Simulation summary

## Eu$_{2}$PBr(10$\bar{1}$0) slab (space group R$\bar{3}$m), 4.9-Å-thick slab
PBEsol results
workfunction: 2.22 eV